Q: What does PET-OMAD-S (machine-learned potential) give for Ca₄N₂ClI in R-3m, No. 166?
A: The elastic constant C44 is 36.34 GPa, the Poisson's ratio (Hill average) is 0.211, the longitudinal speed of sound in a polycrystal is 5.549 km/s, the transverse speed of sound in a polycrystal is 3.357 km/s and the elastic Debye temperature is 405.6 K.

Task: estimate the PET-OMAD-S (machine-learned potential) result for CaScB₄ in P6/mmm, No. 191.
Answer: elastic constant C44 104.0 GPa, Poisson's ratio (Hill average) 0.164, longitudinal speed of sound in a polycrystal 9.769 km/s, transverse speed of sound in a polycrystal 6.191 km/s and elastic Debye temperature 915.7 K

Task: estimate the HSE result for the (010) surface of NiCu2Al2 in Cm (5.3 Å film) (remark: doubtful: it includes the strain energy of another functional's geometry).
Answer: surface energy 1.71 J/m²

Task: estimate the WC result for ZrPtZn₂ in F-43m, No. 216.
Answer: density of states within about 0.2 eV of the Fermi level 0.418 states/eV per atom and mean Fermi velocity 3.565 10⁵ m/s